| crystal | space group | case | functional | remark | result |
|---|---|---|---|---|---|
| RbMg4Sb3 | P4/mmm, tetragonal | at 2 GPa | LC-ωPBE+SOC | - | average volume per atom 29 Å³ per atom |
| ordered Sn0.375Ge0.25Si0.375 | P3m1, trigonal | at 2 GPa | DFT-PBEsol | - | average volume per atom 25 Å³ per atom |
| Mg2Cd2BeSe5 | Imm2, orthorhombic | - | DFT-PBEsol | without LO-TO splitting | maximum zone-center phonon frequency (no LO-TO splitting) 477 cm⁻¹ |
| Al2CS | I-42d, tetragonal | - | DFT-PBEsol | - | G_Hill 66.64 GPa; Young's modulus E in the Hill approximation 168.0 GPa; c11 174.5 GPa; c12 85.41 GPa; c13 90.61 GPa |